* wurtzite GaN alloyed with Zn and Zr at 16.7% and 16.7% of the cation sites, respectively, (0001) layer biaxially strained by -2%, one Ga32Zn8Zr8N48 quasirandom cell, no configurational averaging: LDA (remark: not checked against measurements) cell parameter a 3.173 Å, c lattice parameter 5.259 Å
* polar orthorhombic Hf0.75Zr0.25O2 (space group 29) with cation-site La at 6.25% and compensating O vacancies on 1.56% of the O sublattice, no applied stress, one SQS realization with cell contents Hf23Zr7La2O63: r2SCAN+rVV10 (remark: not checked against measurements) cell parameter a 5.272 Å, b lattice parameter 5.055 Å, c lattice parameter 5.098 Å
* gadolinium-doped GaN, hexagonal BN-like polymorph with planarity enforced, 33.3% cation-site doping, no applied stress, one SQS realization with cell contents Ga32Gd16N48: PBEsol (remark: not checked against measurements) cell parameter a 3.557 Å, c lattice parameter 4.858 Å
* tetragonal Ti2CN in I4_1/amd: r2SCAN unit-cell edge length a 4.277 Å, unit-cell parameter c 8.592 Å